Simulation summary

DD-RSH-CAM gives the Fe_{i} defect in zirconium(IV) oxide (ZrO2) [No. 29] a nearest-neighbour Fe–O distance, charge state +5 of 1.81 Å, a nearest-neighbour Fe–O distance, charge state +4 of 1.82 Å, a nearest-neighbour Fe–O distance, charge state +3 of 1.92 Å, a nearest-neighbour Fe–O distance, charge state +2 of 1.97 Å, a nearest-neighbour Fe–O distance, charge state +1 of 1.96 Å and a nearest-neighbour Fe–O distance, charge state 0 of 1.94 Å.